DFT results

compound, space group, system, theory, remark, result
3C-SiC, F-43m, "N interstitial defect, net spin 0 μB at charge +1 and 1 μB at charge 0", DD-r2SCAN, "the spin is unsure; a lower electronic state was found; such barriers missed their lab check, and real ones can be far lower", "classical electron-capture energy barrier from the crossing of the configuration-coordinate curves, initial charge +1 0.48 eV; Eb (Marcus), electron capture, q = +1 0.55 eV; ΔEb for hole capture, q = 0 (classical, from potential energy curves along the configuration coordinate) 0.40 eV; Marcus-theory energy barrier to hole capture, initial charge 0 0.26 eV"
rutile TiO2, -, "Pt-for-Ti substitution, net spin 2 μB at charge +2 and 1 μB at charge +1", HISS, "the spin is unsure; the carrier changes its orbital on the way; depends on the cell's size; from an extrapolated curve; such barriers missed their lab check, and real ones can be far lower", "classical electron-capture energy barrier from the crossing of the configuration-coordinate curves, initial charge +2 1.33 eV"
α-quartz SiO2, P3221, "pair made of a P-for-Si substitution and a P-for-Si substitution, net spin 0 μB at charge +2 and 1 μB at charge +1", DD-r2SCAN, "one charge is never the lowest (negative U); the pair isn't bound at some charges; one vibration describes it poorly; such barriers missed their lab check, and real ones can be far lower", "ΔEb for hole capture, q = +1 (classical, from potential energy curves along the configuration coordinate) 0.74 eV"
hexagonal La2O3, P-3m1, "N on O's site, net spin 0 μB at charge +1 and 1 μB at charge 0, in a metastable form at charge +1", HISS, "one charge is never the lowest (negative U); a lower electronic state was found; the carrier changes its orbital on the way; the host also self-traps holes; from an extrapolated curve; such barriers missed their lab check, and real ones can be far lower", "ΔEb for hole capture, q = 0 (classical, from potential energy curves along the configuration coordinate) 0.03 eV"
monoclinic HfO2, -, "pair made of a F-for-O substitution and a Ba-for-Hf substitution, on the O site with 3 Hf neighbours at a mean 2.08 Å, net spin 1 μB at charge -2 and 0 μB at charge -3", hybrid DFT (HSE06), "it has rearranged away from the named sites; one charge is never the lowest (negative U); such barriers missed their lab check, and real ones can be far lower", "classical electron-capture energy barrier from the crossing of the configuration-coordinate curves, initial charge -2 0.13 eV; Eb (Marcus), electron capture, q = -2 0.13 eV"
Si, -, "pair made of a C interstitial defect and Al at a substitutional site, net spin 0 μB at charge +1 and 1 μB at charge 0, in a metastable form at charge 0", HISS, "it has rearranged away from the named sites; the same atoms are lower as another defect; from an extrapolated curve; such barriers missed their lab check, and real ones can be far lower", "classical electron-capture energy barrier from the crossing of the configuration-coordinate curves, initial charge +1 1.17 eV"
wurtzite GaN, P63mc, "In on Ga's site next to interstitial H, net spin 1 μB at charge 0 and 0 μB at charge -1, in a metastable form at charge 0", DD-r2SCAN, "one charge is never the lowest (negative U); the pair isn't bound at some charges; such barriers missed their lab check, and real ones can be far lower", "classical electron-capture energy barrier from the crossing of the configuration-coordinate curves, initial charge 0 0.06 eV; Eb (Marcus), electron capture, q = 0 0.11 eV; ΔEb for hole capture, q = -1 (classical, from potential energy curves along the configuration coordinate) 1.15 eV; Marcus-theory energy barrier to hole capture, initial charge -1 0.41 eV"
bixbyite In2O3, Ia-3, "C-for-O substitution, net spin 0 μB at charge +6 and 1 μB at charge +5", HISS, "it has rearranged away from the named sites; one charge is never the lowest (negative U); an unsure charge correction; from an extrapolated curve; such barriers missed their lab check, and real ones can be far lower", "classical electron-capture energy barrier from the crossing of the configuration-coordinate curves, initial charge +6 0.10 eV; Eb (Marcus), electron capture, q = +6 0.07 eV"
β-Si3N4, -, "pair made of a vacant N site and a C-for-N substitution, on the N site with 3 Si neighbours at a mean 1.73 Å and the N site with 3 Si neighbours at a mean 1.74 Å, net spin 0 μB at charge 0 and 1 μB at charge -1", DD-r2SCAN, "one vibration describes it poorly; from an extrapolated curve; such barriers missed their lab check, and real ones can be far lower", "classical electron-capture energy barrier from the crossing of the configuration-coordinate curves, initial charge 0 0.30 eV"
monoclinic Ga2O3, -, "Ir-for-Ga substitution, on the Ga site with 6 O neighbours at a mean 2.00 Å, net spin 2 μB at charge +2 and 1 μB at charge +1", hybrid DFT (HSE06), "the host also self-traps holes; such barriers missed their lab check, and real ones can be far lower", "ΔEb for hole capture, q = +1 (classical, from potential energy curves along the configuration coordinate) 0.03 eV; Marcus-theory energy barrier to hole capture, initial charge +1 0.03 eV"
ZnTe, -, "Ni-for-Zn substitution, net spin 2 μB at charge 0 and 1 μB at charge -1", hybrid DFT (HSE06), "from an extrapolated curve; such barriers missed their lab check, and real ones can be far lower", "ΔEb for hole capture, q = -1 (classical, from potential energy curves along the configuration coordinate) 1.11 eV"
alpha-Al2O3, -, "Ta interstitial defect, net spin 2 μB at charge -1 and 1 μB at charge -2, in a metastable form at charge -1", HISS, "one charge is never the lowest (negative U); such barriers missed their lab check, and real ones can be far lower", "classical electron-capture energy barrier from the crossing of the configuration-coordinate curves, initial charge -1 0.46 eV; Eb (Marcus), electron capture, q = -1 0.40 eV"